## AlVO4 (C2/m)
r2SCAN meta-GGA results
mean Bader basin volume (Al): 3.1 Å³
mean Bader basin volume (V): 6.6 Å³
mean Bader basin volume (O): 13.4 Å³

## orthorhombic V3AlB4 (Pmmm, No. 47)
r2SCAN meta-GGA results
elastic constant (C11): 564 GPa
elastic constant (C12): 107 GPa
elastic constant (C13): 101 GPa
elastic constant (C22): 429 GPa
elastic constant (C23): 129 GPa
elastic constant (C33): 438 GPa